First-principles data

compound  symmetry  system  theory  remark  result
Al4As3O16P  I-4  -  MACE-MPA-0+D3(BJ) (machine-learned potential)  -  polycrystalline shear modulus in the Voigt-Reuss-Hill approximation 18.55 GPa; VRH-averaged elastic modulus E 42.47 GPa; elastic constant C11 36.98 GPa; elastic constant C12 1.45 GPa; elastic constant C13 15.67 GPa; elastic constant C33 49.41 GPa
FeO3Sc  R32  -  MACE-MPA-0 (machine-learned potential)  not the ground state  average volume per atom 11.4 Å^3/atom
CdMgS4Zn2  P3m1  -  HSE06@PBE  -  calculated band-gap energy 2.74 eV
ordered In0.5Ga1.5S3  R3  point defect Zn_In, 1 of 4 replaced  PBE  -  a 6.295 Å; c 17.05 Å; average bond length at the dopant site (6 nearest neighbors) 2.574 Å; per-atom volume change ΔV/V0 -1.136 %